Computed values

Calculations on Sc6CrIr5 in Immm with LDA yield a net magnetic moment μ of 0.24 Bohr magnetons per atom. Calculations on HoSe in I4/mmm ([100] axis strained uniaxially by +2%) with PBEsol yield a net magnetic moment μ of 0.00 Bohr magnetons per atom. With PBEsol, we obtain for VCu3 in P6_3/mmc a net magnetic moment μ of 0.00 Bohr magnetons per atom. With rev-vdW-DF2, we obtain for VSeS in R-3m (fixed TaSeS cell) a net magnetic moment μ of 0.28 Bohr magnetons per atom.